Formula	Space group	Functional	Remark	top zone-centre optical mode [cm⁻¹]
Cs3VO2S2	Imm2	r2SCAN meta-GGA	doubtful: it relaxed to a cell whose proportions differ from the given one's by over 8%; without LO-TO splitting	883